DFT results

When an antipolar o-Hf0.5Zr0.5O2 (001) film (Pbca, freestanding, 6 cation layers thick) (indexed on a 10.0 × 5.2 × 5.1 Å cell, Hf and Zr in alternate planes, bare, doped with 2 Y for Hf and 1 O vacancy per 53 Å² cell, dopants in the outermost cation layer) is calculated with LDA on r2SCAN+rVV10 geometries (remark: not checked against measurements; includes a lasting rearrangement of the host), the E_sol vs. Y2O3 (bixbyite, consumed) and HfO2 (monoclinic, released) is -0.377 eV per Y and the doping-induced change in the vacuum level difference (dopant-side surface minus opposite surface) is -0.11 eV.